At the r2SCAN+rVV10 level, Cd2TeBr3(10-2) (No. 14) shows a semilocal EA of 4.43 eV and an ionisation energy I at the semilocal level of 6.90 eV.

According to r2SCAN+rVV10, Ag2CdSiS4(001) (No. 121) has a semilocal EA of 3.85 eV and an ionisation energy I at the semilocal level of 5.25 eV.

At the r2SCAN+U+rVV10 level, the (100) surface of Ni7O8 (Fm-3m) shows a semilocal EA of 4.48 eV and an ionisation energy I at the semilocal level of 5.88 eV.

At the r2SCAN+rVV10 level, CdAsP(010) (No. 24) (remark: about 1.2 eV less on a face of like energy) shows a semilocal EA of 4.78 eV and an ionisation energy I at the semilocal level of 5.60 eV.

At the r2SCAN+rVV10 level, spinel Er2MgSe4(100) (remark: 4f levels left out) shows a semilocal EA of 3.90 eV and an ionisation energy I at the semilocal level of 5.70 eV.

According to r²SCAN, the (01-12) surface of delafossite AgScO2 (R-3m) has a semilocal EA of 3.02 eV and an ionisation energy I at the semilocal level of 5.57 eV.

At the r2SCAN+rVV10 level, In2TeSe4(110) (No. 87) (remark: about 0.6 eV more on a face of like energy) shows a semilocal EA of 4.06 eV and an ionisation energy I at the semilocal level of 5.68 eV.

At the r2SCAN+rVV10 level, the (001) surface of BaLu2O4 (Pnma) (remark: about 1.8 eV less on a face of like energy) shows a semilocal EA of 1.36 eV and an ionisation energy I at the semilocal level of 4.85 eV.

At the r2SCAN+rVV10 level, PrCdAsO(102) (No. 129) (remark: 4f levels left out) shows a semilocal EA of 2.58 eV and an ionisation energy I at the semilocal level of 4.15 eV.

At the r²SCAN level, Sm3TmO6(21-34) (No. 148) (remark: 4f levels left out) shows a semilocal EA of 0.54 eV.

According to r2SCAN+rVV10, ScAl(BO3)2(10-14) (No. 148) has a semilocal EA of 2.89 eV and an ionisation energy I at the semilocal level of 7.89 eV.

At the r2SCAN+rVV10 level, CaBi2Se4(0001) (No. 166) shows a semilocal EA of 4.68 eV and an ionisation energy I at the semilocal level of 5.75 eV.